Simulation summary

r²SCAN+rVV10 run on Ga3CuY in I4mm, #107, partner: Al(001) finished: work of adhesion to Al(001) by r2SCAN+rVV10 = 2.30 J/m²
r²SCAN+rVV10 run on La2H4Br in R-3m, #166, partner: Al(001) finished: work of adhesion to Al(001) by r2SCAN+rVV10 = 1.47 J/m², wetting ratio with Al(001) by r2SCAN+rVV10 = 0.60
r²SCAN+rVV10 run on orthorhombic CaHfO3 in Pnma finished: work of adhesion to Al(001) by r2SCAN+rVV10 = 1.34 J/m², wetting ratio with Al(001) by r2SCAN+rVV10 = 0.55
r²SCAN+rVV10 run on ZrH3 (zirconium trihydride) in Pm-3n, #223, partner: Al(001) finished: work of adhesion to Al(001) by r2SCAN+rVV10 = 1.63 J/m²